First-principles data

crystal, symmetry, functional, result
triclinic Cr₆CN, P1̄, r²SCAN, plasma frequency 0.71 eV; rms Fermi velocity 1.14 ×10⁵ m/s; resistivity times mean free path 132 ×10⁻¹⁶ Ω m²; lowest plasma frequency 0.62 eV; highest plasma frequency 0.81 eV; resistivity times mean free path along best axis 116 ×10⁻¹⁶ Ω m²
tetragonal Rh₅CuZn₄, P4/mmm, r²SCAN, reflectance (450 nm) 54 %; reflectance (550 nm) 50 %; reflectance (633 nm) 50 %; reflectance (650 nm) 52 %
Rh4Pt4Sn, I4/mmm, HSE06, calculated band gap 0.0 eV
trigonal CaAgMoCl₆, P3̄1c, r2SCAN+U+rVV10, energy above hull 19 meV/atom; density 3.43 g/cm³
Nb4SnGeB2, P-6m2, r²SCAN, field gradient Vzz (B) -0.09 ×10²¹ V/m²; field gradient's asymmetry (B) 0.00; quadrupole coupling size (B) 0.093 MHz; highest NQR line (B) 0.046 MHz
rhombohedral Na₂TbInCl₆, R3, r2SCAN+rVV10 shifted to the HSE06 gap, refractive index at 589 nm (across c) 1.84; refractive index at 589 nm (along c) 1.83
monoclinic Tl₃BSe₃, P2₁/m, r2SCAN shifted to the HSE06 gap + SOC, refractive index at 589 nm (at 28° from c) 3.40; refractive index at 589 nm (along b) 4.06; refractive index at 589 nm (at 35° from a) 4.19
monoclinic CuMg₅Cl₁₂, C2/m, r2SCAN+U+rVV10, magnetisation 0.030 T
tetragonal Mg₂Ir₂Ge, P4/mbm, r²SCAN, field gradient Vzz (Mg) 2.14 ×10²¹ V/m²; field gradient's asymmetry (Mg) 0.35; quadrupole coupling size (Mg) 10.3 MHz; highest NQR line (Mg) 3.02 MHz; field gradient Vzz (Ge) 18.5 ×10²¹ V/m²; field gradient's asymmetry (Ge) 0.00
rhombohedral Sc₂Fe₃Ir, R3̄m, r²SCAN, shear modulus 79.0 GPa; Young's modulus 200 GPa; Poisson ratio 0.27; density 8.15 g/cm³; hydrostatic bulk modulus 144 GPa; universal anisotropy index 0.28
Sr2PtSi3, P6/mmm, r²SCAN, formation energy -0.8 eV per atom
orthorhombic Cu₂AgAu₄, Pbam, r²SCAN, states at the Fermi level per eV per atom of its element (Cu 3d) 0.097; states at the Fermi level per eV per atom of its element (Ag 4d) 0.056; states at the Fermi level per eV per atom of its element (Au 5d) 0.088